Calculated properties

When Ti2SnGeO8 [Cmm2] is calculated with WC, the calculated minimum vertical band gap is 1.431 eV. We ran GFN1-xTB (tight binding) on cubic Ti2C and found that its B0 is 206 GPa. When Ga2Ni2N [P4/mmm, #123] is calculated with PBEsol, the V/N is 12 A^3/atom. When Zn4S3Se [P3m1, #156] is calculated with PBE+D3(BJ), the V/N is 20 A^3/atom. We ran PBEsol on SbPt7 [Fm-3m, #225] and found that its V/N is 16 A^3/atom. We ran PBEsol on Ga2In4As3Sb3 [Amm2, #38] and found that its V/N is 24 A^3/atom. We ran r2SCAN+D3(BJ) on GaOsBa2O6 [Fm-3m, #225] (remark: not the ground state) and found that its calculated band gap Eg is 0.8 eV. When HfZrO4 [P-4m2] is calculated with PBEsol, the lowest ω_opt(Γ) (< 0 if imaginary) is 98.34 cm⁻¹ and the orientationally averaged electronic relative permittivity εr,∞ is 5.365.